Computed values

Compound; Symmetry; System; Theory; Remark; Result; lab value
Ni4AlAs3; P-6m2; -1% uniaxial strain along [0001]; GGA-PBEsol; -; average lateral strain 0.328 %; -
CoLiOSe; R3m; -; PBE+U; -; average electron effective mass 2.25 m_0; -
Pb2TiHfO6; Pmm2; -2% biaxial strain in the (001) plane; LDA; -; "maximum distance from Ti to its first-shell neighbors 1.985 angstrom; lattice strain Δd/d_0 of the (001) planes 3.077 %"; -
NbTiHfN₃; Imm2; -; GGA-PBE; doubtful: it includes the strain energy of another functional's geometry; E_form -1.48 eV per atom; -
Au₄AsF; P-43m; -; PET-MAD-S 1.6 (machine-learned potential); doubtful: the cell is unstable against strain in DFT; "elastic constant C11 54.78 GPa; elastic constant C12 64.89 GPa; elastic constant C44 -10.81 GPa"; -
α-quartz-type AlPO₄; -; -; r²SCAN; -; average electron effective mass 0.50 m_0; -
Ge2SnSiO8; Immm; -2.4% biaxial strain in the (010) plane; PBE0@PBE; -; computed E_g 5.10 eV; -
ZrSiO4; F-43m; -; GGA-PBE; -; E_form -3.02 eV per atom; ZrSiO4 (tetragonal, I41/amd): formation enthalpy = -486.4 kcal/mol (298 K)
Zr₂WHfSi₄; Pm; -; LAK; doubtful: it includes the strain energy of another functional's geometry; E_form -0.56 eV per atom; -
orthorhombic MgSiN₂; Pna2₁; (010) in-plane biaxial strain of +0.5%; PET-OMAD-S (machine-learned potential); -; "strain energy E_s 0.436 meV/atom; average in-plane stress (tensile positive) 1.319 GPa"; -
NaCl-type HfC; -; -; GGA-PBE; -; "cell parameter a 4.647 angstrom; D_calc 12.61 g/cm^3; mean nearest-neighbour (NN) spacing 2.324 angstrom"; a = 4.64 Å, density = 12.3 g/cm³ (cubic, 293 K)
Mg₂HgCdSe₄; Pmm2; -; GGA-PBE; -; bulk elastic modulus 44 GPa; -
Ga₄P₃As; Amm2; -; HSE06; -; computed E_g 2.00 eV; GaP0.75As0.25 (alloy, F-43m): band gap = 2.12 eV (300 K, indirect, single-crystal epitaxial film, optical measurement)
Hf3TaTi2N6; C2/m; -4.5% biaxial strain in the (001) plane; GGA-PBEsol; -; average volume per atom 10.0 Å³/atom; -
MgCaAsBr; Pmm2; external pressure of 2 GPa; PBEsol+D3; -; average volume per atom 23.1 Å³/atom; -
BiInAuNi₃; P3m1; -; LAK; doubtful: it includes the strain energy of another functional's geometry; E_form 0.26 eV per atom; -